Simulation summary

1. surface step CH2CH(CH2)O* + O* → CH2CH(CH)O* + OH* on the (321) face of molybdenum: harmonic transition-state theory on optB88-vdW//rev-vdW-DF2 (remark: the same calculation in rev-vdW-DF2 missed its lab check on barriers) log10 of the forward rate coefficient in s⁻¹ per surface site at 200 °C, for unit coverages of the reactants -5.6, log10 of the forward rate coefficient in s⁻¹ per surface site at 300 °C, for unit coverages of the reactants -2.4, log10 of the forward rate coefficient in s⁻¹ per surface site at 400 °C, for unit coverages of the reactants -0.1, log10(k_rev/s⁻¹) at 300 °C, per site at unit coverages 2.7
2. the reaction CH2N* → CH2* + N* on Ru(10-11): harmonic transition-state theory on rev-vdW-DF2 (remark: this method missed its lab check on barriers) base-10 logarithm of the forward reaction rate constant in s⁻¹ at 200 °C 1.7, base-10 logarithm of the forward reaction rate constant in s⁻¹ at 300 °C 3.8, base-10 logarithm of the forward reaction rate constant in s⁻¹ at 400 °C 5.2, log10(k_rev/s⁻¹) at 300 °C, per site at unit coverages -2.2